Compound	Case	Method	Remark	Minimum E_seg with respect to an equivalent bulk RuAl site (negative if bound) [eV]
Σ7(321)[-111] symmetric tilt GB of CsCl-type RuAl with Mn replacing Al	number of solute atoms per unit GB area = 1.0 nm⁻²	RPBE	not checked against measurements; the solute's site lies off the boundary plane	-0.01